Ga₂YB₂N₅ [No. 160] / DFT-HSE06 / onset of the high-absorption region (α ≥ 10/μm): 3.405 eV / reflectance at 589 nm: 18.99 % / refractive index n (λ = 589 nm): 2.545 / 589 nm extinction coefficient: 0.000 / refractive index n (λ = 193 nm): 2.597 / 193 nm extinction coefficient: 0.978
V4WIn3 [P4/mmm] / DFT-r2SCAN (remark: doubtful) / magnetic moment: 0.48 μ_B/atom